K/GaSe monolayer with one upper-face Se monovacancy (one K atom, no substrate) was studied in r2SCAN+rVV10 (remark: this method missed its lab check; may not be converged), where its energy relative to the free atom (at the transition state for passing through) equals 1.42 eV, its energy relative to bulk K (at the transition state for passing through) equals 2.34 eV and its energy relative to an adatom on the pristine sheet (at the transition state for passing through) equals 2.53 eV.

Within RPBE on r2SCAN+rVV10 geometries, one Au atom on free-standing graphene with a four-atom hole (one C and its three neighbours) whose 6 rim atoms each carry one H (remark: the same calculation in r2SCAN+rVV10 missed its lab check; the highest hop lies on one face, not in the crossing) is found to have an energy relative to the free atom (at the transition state for passing through) of 0.64 eV and an energy relative to an adatom on the pristine sheet (at the transition state for passing through) of 0.43 eV.

Within RPBE on r2SCAN+rVV10 geometries, single Rh atom on freestanding pristine monolayer 1T-ZrS2 (remark: the same calculation in r2SCAN+rVV10 missed its lab check; may not be converged) is found to have an energy relative to the free atom (at the transition state for passing through) of -1.87 eV.

one Ni atom on free-standing monolayer h-BN with a single B vacancy whose 3 rim atoms are replaced by O was studied in rev-vdW-DF2 on r2SCAN+rVV10 geometries (remark: the same calculation in r2SCAN+rVV10 missed its lab check; an electronic state is unsure), where its energy relative to the free atom (at the transition state for passing through) equals 0.17 eV and its energy relative to an adatom on the pristine sheet (at the transition state for passing through) equals 1.29 eV.

single K atom on freestanding pristine monolayer 1T-SnS2 was studied in RPBE on r2SCAN+rVV10 geometries (remark: the same calculation in r2SCAN+rVV10 missed its lab check; may not be converged), where its energy relative to the free atom (at the transition state for passing through) equals 1.87 eV.

single Ru atom on suspended pristine single-layer 1H-MoS2, 6% biaxial tension applied was studied in r2SCAN+rVV10 (remark: this method missed its lab check; may not be converged), where its energy relative to the free atom (at the transition state for passing through) equals -2.85 eV and its energy relative to bulk Ru (at the transition state for passing through) equals 3.82 eV.

one In atom on a substrate-free 1T-PtSe2 single layer with an isolated Se vacancy in the upper atomic plane of Se was studied in rev-vdW-DF2 on r2SCAN+rVV10 geometries (remark: the same calculation in r2SCAN+rVV10 missed its lab check; may not be converged; the highest hop lies on one face, not in the crossing), where its energy relative to the free atom (at the transition state for passing through) equals -1.25 eV and its energy relative to an adatom on the pristine sheet (at the transition state for passing through) equals 0.41 eV.

one ruthenium atom on an unsupported, defect-free monolayer of InSe was studied in r2SCAN+rVV10 (remark: this method missed its lab check; may not be converged), where its energy relative to the free atom (at the transition state for passing through) equals -1.54 eV and its energy relative to bulk Ru (at the transition state for passing through) equals 5.13 eV.

Within HSE06+rVV10 on r2SCAN+rVV10 geometries, Ir on free-standing 1L h-BN with an H-passivated single-ring hexavacancy, one H on each of its 6 edge atoms (remark: the same calculation in r2SCAN+rVV10 missed its lab check; the top is a crossing of two electronic states) is found to have an energy relative to the free atom (at the transition state for passing through) of -1.24 eV and an energy relative to an adatom on the pristine sheet (at the transition state for passing through) of -0.34 eV.

one Cu atom on a substrate-free 1T-PtSe2 single layer with an isolated Se vacancy in the upper atomic plane of Se was studied in HSE06+rVV10 on r2SCAN+rVV10 geometries (remark: the same calculation in r2SCAN+rVV10 missed its lab check; the highest hop lies on one face, not in the crossing), where its energy relative to the free atom (at the transition state for passing through) equals -1.73 eV and its energy relative to an adatom on the pristine sheet (at the transition state for passing through) equals -0.01 eV.

lone Hf atom on a substrate-free pristine 1H-WSe2 single layer was studied in HSE06+rVV10 on r2SCAN+rVV10 geometries (remark: the same calculation in r2SCAN+rVV10 missed its lab check; the highest hop lies on one face, not in the crossing), where its energy relative to the free atom (at the transition state for passing through) equals -1.28 eV.

single V atom on freestanding pristine monolayer 1T-HfS2 was studied in rev-vdW-DF2 on r2SCAN+rVV10 geometries (remark: the same calculation in r2SCAN+rVV10 missed its lab check; the saddle is unconfirmed; an electronic state is unsure; may not be converged), where its energy relative to the free atom (at the transition state for passing through) equals -1.31 eV.

Within RPBE on r2SCAN+rVV10 geometries, one lead atom on an unsupported, defect-free monolayer of GaSe (remark: the same calculation in r2SCAN+rVV10 missed its lab check; the top is a crossing of two electronic states) is found to have an energy relative to the free atom (at the transition state for passing through) of 1.51 eV.

Cr adatom on free-standing 1L 1H-MoS2 with one top-face S atom exchanged for O was studied in HSE06+rVV10 on r2SCAN+rVV10 geometries (remark: the same calculation in r2SCAN+rVV10 missed its lab check; the path crosses beside the opening), where its energy relative to the free atom (at the transition state for passing through) equals 2.29 eV and its energy relative to an adatom on the pristine sheet (at the transition state for passing through) equals 3.50 eV.

Within HSE06+rVV10 on r2SCAN+rVV10 geometries, Sn adatom on a free-standing 1H-MoS2 monolayer with a V_S2 column vacancy (top and bottom S of the same column missing) (remark: the same calculation in r2SCAN+rVV10 missed its lab check; the top is a crossing of two electronic states) is found to have an energy relative to the free atom (at the transition state for passing through) of -0.22 eV and an energy relative to an adatom on the pristine sheet (at the transition state for passing through) of 0.93 eV.

one Sb atom on free-standing pristine hexagonal bilayer SiO2 was studied in RPBE on r2SCAN+rVV10 geometries (remark: the same calculation in r2SCAN+rVV10 missed its lab check; the top is a crossing of two electronic states), where its energy relative to the free atom (at the transition state for passing through) equals 3.60 eV.

single Mo atom on free-standing ML h-BN with an N-rich 5-7 tilt grain boundary (N-N bonds, misorientation 21.8°) was studied in r2SCAN+rVV10 (remark: this method missed its lab check; the highest hop lies on one face, not in the crossing), where its energy relative to the free atom (at the transition state for passing through) equals 0.55 eV, its energy relative to bulk Mo (at the transition state for passing through) equals 6.55 eV and its energy relative to an adatom on the pristine sheet (at the transition state for passing through) equals 0.80 eV.

Within RPBE on r2SCAN+rVV10 geometries, single Pd atom on freestanding pristine monolayer 1T-PtSe2 (remark: the same calculation in r2SCAN+rVV10 missed its lab check; may not be converged) is found to have an energy relative to the free atom (at the transition state for passing through) of 0.61 eV.

Within HSE06+rVV10 on r2SCAN+rVV10 geometries, single Sn atom on a freestanding h-BN sheet, one layer thick, with one B atom removed (remark: the same calculation in r2SCAN+rVV10 missed its lab check; the path didn't fully converge) is found to have an energy relative to the free atom (at the transition state for passing through) of -4.12 eV and an energy relative to an adatom on the pristine sheet (at the transition state for passing through) of -3.59 eV.

Br/V_C-graphene (one Br atom, single vacancy, free-standing sheet) was studied in rev-vdW-DF2 on r2SCAN+rVV10 geometries (remark: r2SCAN+rVV10 missed the one such barrier measured; partly strain, at r2SCAN+rVV10's lattice constant), where its energy relative to the free atom (at the transition state for passing through) equals 2.85 eV and its energy relative to ½ Br2 (at the transition state for passing through) equals 4.08 eV.

Within r2SCAN+rVV10 on rev-vdW-DF2 geometries, one Li atom on free-standing monolayer 1H-TaS2 with two S vacancies, one in each face and as close as they can be (remark: this method missed its lab check; noisy, as this method makes the sheet falsely magnetic) is found to have an energy relative to the free atom (at the transition state for passing through) of -0.26 eV and an energy relative to an adatom on the pristine sheet (at the transition state for passing through) of 3.26 eV.

one Ta atom on a substrate-free 1T-PtS2 single layer with an isolated S vacancy in the upper atomic plane of S was studied in HSE06+rVV10 on r2SCAN+rVV10 geometries (remark: the same calculation in r2SCAN+rVV10 missed its lab check; may not be converged), where its energy relative to the free atom (at the transition state for passing through) equals -4.28 eV.

Within HSE06+rVV10 on r2SCAN+rVV10 geometries, one Al atom on a substrate-free 1T-TiS2 single layer with an isolated S vacancy in the upper atomic plane of S (remark: the same calculation in r2SCAN+rVV10 missed its lab check) is found to have an energy relative to the free atom (at the transition state for passing through) of -1.60 eV and an energy relative to an adatom on the pristine sheet (at the transition state for passing through) of 1.45 eV.

single Ni atom on freestanding pristine monolayer 1T-PtS2 was studied in r2SCAN+rVV10 (remark: this method missed its lab check; may not be converged), where its energy relative to the free atom (at the transition state for passing through) equals -0.73 eV and its energy relative to bulk Ni (at the transition state for passing through) equals 4.12 eV.